First-principles data

TASK predicts that interstitial O near the a-HfO2/a-SiO2 interface (d = 3.4 Å from interface 2 into a-HfO2, bonding: 2 O (q = +2), 4 Hf (q = -2)) (remark: one site in one model; a metastable level in HSE06; the same calculation in HSE06 missed its lab check) has an E(0/-1) − EV, with EV of amorphous HfO2 of 1.85 eV.